compound	space group	system	method	remark	result
4H-silicon carbide	P6_3mc, #186	pair made of a Si monovacancy and Cl on the C site (V_Si–Cl_C), 4H polytype, charge +2, spin 3/2, on the hexagonal site of Si and the quasi-cubic site of C, about Cs symmetry, nucleus: Si with 4 C at 1.84 to 1.90 Å, 1.84 Å from the atom with the most spin	DD-PBE0 on HSE06 geometries	a state with opposed spins is lower; the ground state is unsure	spin density integrated over the atom's Voronoi cell 0.013 electrons
monoclinic hafnium oxide	-	pair made of N on the O site and N on the O site (N_O–N_O), charge +2, spin 1, on the O site with 3 Hf at a mean 2.08 Å and the O site with 3 Hf at a mean 2.08 Å, about C1 symmetry, nucleus: Hf with 6 O at 2.03 to 2.27 Å and 1 N at 2.33 Å, 3.11 Å from the atom with the most spin, mean of 2 alike	DFT-HSE06	-	spin density integrated over the atom's Voronoi cell 0.038 electrons; local s-channel spin population (PAW-sphere projection) 0.002 electrons; atomic p spin population ρp (PAW sphere) 0.004 electrons; atomic d spin population ρd (PAW sphere) 0.028 electrons
beta-silicon nitride	P6_3/m, #176	pair made of an interstitial H atom and B on the Si site (H_i–B_Si), charge -1, spin 1/2, about C1 symmetry, nucleus: Si with 4 N at 1.73 to 1.74 Å, 2.79 Å from the atom with the most spin	PBEsol on HSE06 geometries	this charge is never the stable one	spin density integrated over the atom's Voronoi cell 0.000 electrons
silicon (Si)	-	interstitial Ta atom (Ta_i), charge 0, spin 1/2, about C3v symmetry, nucleus: Si with 4 Si at 2.34 to 2.35 Å, 4.53 Å from the atom with the most spin, mean of 3 alike	DFT-HSE06	sensitive to the k-mesh	spin density integrated over the atom's Voronoi cell 0.006 electrons; local s-channel spin population (PAW-sphere projection) 0.002 electrons; atomic p spin population ρp (PAW sphere) 0.002 electrons
α-quartz SiO2	P3221	C on O's site next to N on O's site, charge 0, spin 1/2, about C1 symmetry, nucleus: Si with 3 O at 1.62 to 1.64 Å and 1 C at 1.87 Å, 1.87 Å from the atom with the most spin	DD-PBE0 on HSE06 geometries	-	spin density integrated over the atom's Voronoi cell 0.021 electrons